Simulation summary

DFT (PBEsol) gives As2 Be2 Sr1 [No. 164] a V/N of 18.6 Å3/atom.
optPBE-vdW predicts that La3 Lu1 Na4 O4 [No. 107] has a V/N of 27.5 Å3/atom.
DFT (r2SCAN) gives O8 Sn1 Sr1 V2 [No. 164] a V/N of 15.4 Å3/atom.
TM predicts that Cl1 Cs1 I2 [No. 166] has a V/N of 41.6 Å3/atom.
DFT (PBEsol) gives Sr4GeTeI2 [P2/m] a V/N of 37.0 Å3/atom.
hybrid DFT (HSE06) predicts that Cd1 Mg1 S4 Zn2 [No. 111] (under biaxial strain of +2% in the (001) plane) has a V/N of 22.2 Å3/atom.
r2SCAN+D3(BJ) predicts that Mg2TiO4 [C2/m] has a V/N of 11.5 Å3/atom.
WC gives Ba2 O5 Sc2 [No. 12] a V/N of 16.2 Å3/atom.
rev-vdW-DF2 predicts that Y2AlGaO4S2 [I4mm] has a V/N of 15.1 Å3/atom.
HISS gives MgHf3N4 [Pm-3m] a V/N of 11.2 Å3/atom.
DFT (PBEsol) predicts that Cd4 S1 Te4 Zn1 [No. 160] has a V/N of 30.9 Å3/atom.
hybrid DFT (HSE06) gives Ti3Mn3Ir2RhSn3 [Imm2] a V/N of 14.7 Å3/atom.